First-principles data

Formula	Space group	System	Functional	Remark	Result
Ca2Pt2Li	Immm	-	HISS+SOC	-	density of states within about 0.2 eV of the Fermi level 0.272 states/eV per atom
simple cubic P	-	-	LDA	-	density of states within about 0.2 eV of the Fermi level 0.311 states/eV per atom; mean Fermi velocity 15.78 10⁵ m/s
cubic MoFe4Au	F-43m	-	HSE06	doubtful	density of states within about 0.2 eV of the Fermi level 0.343 states/eV per atom; spin polarisation near the Fermi level -45.09 %; largest spin moment on one atom 2.760 μB
tetragonal Zn7InN2	P4/mmm	lattice parameters set to Mn7InN2 values	PBEsol	doubtful	density of states within about 0.2 eV of the Fermi level 0.237 states/eV per atom
tetragonal Pd5Cu3	P4/mmm	[100], [001] shear strain component = +2.25%	OFR2	-	density of states within about 0.2 eV of the Fermi level 1.101 states/eV per atom
Pd8TeS	P-4	+3% shear strain between [110] and [001]	HSE06	-	density of states within about 0.2 eV of the Fermi level 0.340 states/eV per atom; energy relative to the unstrained cell 1.767 meV/atom; shear stress 1.167 GPa
orthorhombic MgRuCuZn	Pmmm	+3.6% biaxial strain parallel to (001), zero out-of-plane strain	LAK	-	density of states within about 0.2 eV of the Fermi level 0.449 states/eV per atom; mean Fermi velocity 4.268 10⁵ m/s
rhombohedral Ca2Ir3Sn	R-3m	-	rSCAN	-	density of states within about 0.2 eV of the Fermi level 0.742 states/eV per atom
tetragonal Mg3AuAg2	P4/mmm	-	SCAN	-	density of states within about 0.2 eV of the Fermi level 0.278 states/eV per atom
monoclinic Fe2Ir4Pt3	C2/m	lattice parameters set to Fe2Ir4Ni3 values	PBEsol	-	density of states within about 0.2 eV of the Fermi level 0.978 states/eV per atom; spin polarisation near the Fermi level 6.98 %; largest spin moment on one atom 2.014 μB
Pd2AuBi4	R-3m	-	mBEEF	-	density of states within about 0.2 eV of the Fermi level 0.376 states/eV per atom
HfZn	P4/nmm	-	LDA	-	density of states within about 0.2 eV of the Fermi level 0.615 states/eV per atom; mean Fermi velocity 4.082 10⁵ m/s
hexagonal MgNi5	P-62m	-	WC	-	density of states within about 0.2 eV of the Fermi level 1.389 states/eV per atom; spin polarisation near the Fermi level -64.18 %; largest spin moment on one atom 0.445 μB
BaMgCu2P2	P-3m1	-	WC	-	density of states within about 0.2 eV of the Fermi level 0.118 states/eV per atom
orthorhombic HfTiMo2Si4	Pmm2	-	WC	-	density of states within about 0.2 eV of the Fermi level 0.464 states/eV per atom
Ag3CuSe2	R32	-	vdW-DF3-opt1	-	density of states within about 0.2 eV of the Fermi level 0.062 states/eV per atom
Ga2B2N3As	R3m	on the lattice of Ga2B2N3P	PBEsol	-	density of states within about 0.2 eV of the Fermi level 0.039 states/eV per atom
V2Si	I4/mmm	-	PBEsol	-	density of states within about 0.2 eV of the Fermi level 0.594 states/eV per atom; mean Fermi velocity 3.343 10⁵ m/s
PtCu6	R-3	-	HSE06	-	density of states within about 0.2 eV of the Fermi level 0.241 states/eV per atom; shear modulus (Hill average) 48.80 GPa; Young's modulus (Hill average) 131.6 GPa; elastic constant C11 232.5 GPa; elastic constant C12 115.7 GPa; elastic constant C13 90.40 GPa
hexagonal P2Br3I3	P-6	under an applied pressure of 3 GPa	rev-vdW-DF2	-	density of states within about 0.2 eV of the Fermi level 0.756 states/eV per atom
tetragonal Pd5PbAs	P4/mmm	lattice parameters set to Pd5PbP values	r²SCAN	-	density of states within about 0.2 eV of the Fermi level 0.406 states/eV per atom
monoclinic Ba3Zn2Sn4	C2/m	(001) biaxial strain, ε = +1%	r²SCAN	-	density of states within about 0.2 eV of the Fermi level 0.246 states/eV per atom; energy relative to the unstrained cell 1.737 meV/atom; mean in-plane stress, positive in tension 0.863 GPa
tetragonal Co4PtPd2Ni3	P4mm	under an applied pressure of 15 GPa	r²SCAN	-	density of states within about 0.2 eV of the Fermi level 0.826 states/eV per atom; spin polarisation near the Fermi level -62.07 %; largest spin moment on one atom 2.050 μB
tetragonal Al3Cu4	I4/mmm	-	optPBE-vdW	-	density of states within about 0.2 eV of the Fermi level 0.199 states/eV per atom